DFT results

Q: What does r²SCAN+rVV10 on rev-vdW-DF2 geometries give for an ordered monolayer of the carboxylic acid C13H10O2 (R-COOH → RCOO* + ½ H2, R = biphenyl-4-yl) on pristine Cu(111) (molecular coverage 3.64 nm⁻², 1 per periodic cell) (remark: this kind of calculation missed its lab check; such changes were mostly too negative)?
A: The ΔΦ is -1.28 eV.